F-terminated m-HfO₂(1̄11) (18.3 F nm⁻²), reaction Hf(NH3)* + NH3(g) → Hf(NH3)2* at a top Hf atom (originally bonded to 6 F; already out on the surface, 6.3 Å from its lattice site), restructured surface, 1.31 nm² supercell by rev-vdW-DF2//r²SCAN+rVV10 (remark: not checked against measurements; the surface has many rebuilt forms, and lower ones may exist; the surface is metastable, as it has a lower form) -> reaction energy of the ligand's uptake -1.48 eV
α-AlF₃(011̄2) with a single AlF₃ ad-unit, reaction Al* + THF(g) → Al(THF)* at the added Al atom (originally bonded to 5 F), A = 1.92 nm² per surface cell by RPBE//r²SCAN+rVV10 (remark: not checked against measurements; a state may be metastable) -> reaction energy of the ligand's uptake -0.28 eV
HfF4(-111), reaction Hf(hfac)3* + F* + Hhfac(g) → Hf(hfac)4* + HF(g) at a top Hf atom (originally bonded to 6 F), 1.78 nm² cell by HSE06-D3(BJ)//r²SCAN+rVV10 (remark: not checked against measurements; a state may be metastable) -> reaction energy of the ligand's uptake 1.29 eV
glassy ZrF₄, reaction Zr* + F* + HNMe2(g) → Zr(NMe2)* + HF(g) at a top Zr atom (originally bonded to 6 F), A = 1.39 nm² per surface cell by r²SCAN+rVV10 (remark: not checked against measurements; one site of one small amorphous model) -> reaction energy of the ligand's uptake 0.74 eV